r2SCAN+U+rVV10 run on AuFe2I8Rb (C2/m) finished: net magnetic moment = 0.00 μB/atom
r²SCAN run on As3Pd5Sr2 (Ibam) finished: states at the Fermi level per eV per atom of its element (Sr 4d) = 0.41, states at the Fermi level per eV per atom of its element (Pd 4d) = 0.46, states at the Fermi level per eV per atom of its element (As 4s) = 0.041, states at the Fermi level per eV per atom of its element (As 4p) = 0.69
HSE run on HMn2O5V (Pnma) finished: sizes of the largest moments within atomic spheres (Mn) = 4.22 μB
r²SCAN run on Au2O16S4Y (C2/m) finished: magnetisation = 0.037 T
r2SCAN+U run on CoCmO3 (R-3c) finished: distance to the next valence band of its spin = 0.00 eV
HSE run on Br2ClCsLi2 (Cmcm) finished: calculated least direct gap = 6.09 eV, calculated band gap with spin-orbit coupling = 5.97 eV
r2SCAN+rVV10 run on C15H12ClN3O5 (P21) finished: energy above hull = 358 meV/atom, cohesive energy = 5.02 eV/atom, density = 1.65 g/cm³
r2SCAN+rVV10 run on Tl2InGaBr4 (P2/m) finished: nearest neighbours (Ga–Br) = 3.16 Å, nearest neighbours (In–Br) = 3.24 Å, nearest neighbours (Tl–Br) = 3.26 Å
r2SCAN+rVV10 shifted to the HSE06 gap run on C14H14Cu2I2N4 (P-1) finished: calculated onset above band gap = 0.17 eV, onset of direct absorption at 10 per μm = 2.77 eV, direct absorption at 589 nm = 0.00 per μm, efficiency of an ideal solar cell 0.5 μm thick by direct absorption = 12.2 %
r²SCAN run on HfPtAl (P-62m) finished: mean Bader charge (Hf) = 1.77 e, mean Bader charge (Pt) = -3.51 e, mean Bader charge (Al) = 1.74 e
r²SCAN run on Y3Zn2In4 (C2/m) finished: unscreened plasma energy of free electrons = 4.10 eV, least unscreened plasma energy over polarisations = 3.75 eV, lowest plasmon = 12.83 eV, sunlight absorbed by an opaque piece = 45 %, daylight through a 10 nm film = 23 %, width of hyperbolic range = 0.00 eV
r2SCAN+rVV10 run on La4SbSe2Te (Imma) finished: absorption of a small sphere in water (400 to 700 nm) = 14 μm²/μm³, absorption of a small sphere in water (700 to 1350 nm) = 21 μm²/μm³
r2SCAN+U run on NaO14P4Ti2 (P1) finished: mean electron effective mass = 7.40 m_e
r2SCAN+rVV10 run on AuBaSb (P63/mmc) finished: shear modulus = 31.5 GPa, Young's modulus = 78.8 GPa, Poisson ratio = 0.25, density = 8.24 g/cm³, hydrostatic bulk modulus = 49.7 GPa, universal anisotropy index = 0.33
r²SCAN run on Hf3In3Pd2 (P-62m) finished: formation energy = -0.51 eV/atom
r2SCAN+U run on CrGeMnO6 (P42nm) finished: electrons per atom (filled shells, Ge 4p) = 0.9, band centre from the valence band top (filled shells, Ge 4p) = -5.35 eV, electrons per atom (filled shells, O 2p) = 4.9, band centre from the valence band top (filled shells, O 2p) = -3.33 eV
r2SCAN+rVV10 run on As2Sr (P21/m) finished: elastic constant (C11) = 82.9 GPa, elastic constant (C12) = 37.0 GPa, elastic constant (C13) = 31.7 GPa, elastic constant (C22) = 96.9 GPa, elastic constant (C23) = 32.6 GPa, elastic constant (C33) = 64.5 GPa
r2SCAN+rVV10 run on CmPoBr (P4/nmm) finished: effective density of valence states at 300 K = 1.6e+19 per cm³, distance to the next valence band of its spin = 0.00 eV, distance to the valence top of the other spin = 0.34 eV
r²SCAN run on DyGeSn (Cmcm) finished: nearest neighbours (Ge–Ge) = 2.62 Å, nearest neighbours (Sn–Sn) = 2.93 Å, nearest neighbours (Dy–Ge) = 3.02 Å
r²SCAN run on Ca2PdPt4Sn3 (P-4m2) finished: interband ε2 (3 eV) = 9.0, interband ε2 (5 eV) = 6.6
r²SCAN run on Al4Ga5Zn (I4) finished: permittivity at 633 nm (ε1) = -48, permittivity at 633 nm (ε2) = 28
r²SCAN run on Ga4Mg (Imma) finished: formation energy = 0.00 eV/atom
r2SCAN+U run on Na9FeMo6O24 (R-3) finished: net magnetic moment = 0.12 μB/atom
HSE run on BiCoO5P (P21/c) finished: sizes of the largest moments within atomic spheres (Co) = 2.62 μB